First-principles data

formula; case; theory; remark; result
otherwise H-covered Si(001)-(2×1) with SB steps (nonrebonded); reaction GaCl3(g) → GaCl2* + Cl* (dissociative adsorption) at two neighbouring atoms of a step's edge (bare Si and bare Si), cell cross-section 4.73 nm² parallel to the surface; HSE06-D3(BJ)//r2SCAN+rVV10; "r2SCAN+rVV10 missed its lab check on barriers; a barrierless path may exist; a higher saddle may lie on the way; a spin crossing wasn't calculated; the saddle covers only a later part of the step"; "Ea (relative to the path's starting point) 0.01 eV; ΔETS with reactants at infinite separation as reference -2.64 eV; activation energy of the reverse reaction 0.46 eV; overall energy barrier (largest rise from any state to a later one) 0.01 eV"
gaseous NiF; name: nickel monofluoride; r2SCAN-D4//ωB97X-D3(BJ); "not checked against measurements; a ground state's spin is unsure; an electronic state is unsure; not a one-electron transition, so may not be a spectrum's first strong band"; anion VDE 1.75 eV
amorphous InGaZnO₄ generated with a cooling rate of 3 K/ps; "Zn atom (bonded to 4 O; 1.72 Å from the defect) at an O vacancy (charge 0; the missing O was bonded to 1 In, 1 Ga and 2 Zn; nearest metals Zn at 1.4 Å, Zn at 1.7 Å, In at 2.3 Å, Ga at 2.7 Å and Ga at 3.1 Å)"; r²SCAN; "not checked against measurements; a learned potential made the glass; includes a lasting rearrangement of the glass; with the core hole its sign may differ"; "Zn 1s binding energy shift in the initial-state approximation, relative to the Zn mean in the pristine film 0.52 eV; Zn 1s BE shift (initial state only, same atom, defective minus pristine) 0.54 eV"
borophosphosilicate glass with three B and two P to 14 Si (modelled as Si28B6P4O75); reaction B-O + H2 → B-H + H-O of one molecule with one B-O bond, at one 1.35 Å bond picked as typical, with the attacked B bonded to 3 O, and the leaving O to 1 B and 1 Si at an angle of 142° to the bond; PBE0-D3(BJ) on r2SCAN+rVV10 geometries; "not checked against measurements; the glass is a bond-switching model"; energy of the unreacted molecule adjacent to the bond vs. the isolated molecule and guest-free glass -0.12 eV